Calculated properties

Ge7 Ni22 S4 (Amm2, No. 38) | r²SCAN+rVV10 | calculated bandgap 0.0 eV